Computed values

* AlH3 (R-3c), -2% uniaxial strain along [0001]: DFT-PBE (remark: doubtful) hole mass (harmonic mean over directions) 1.770 m_e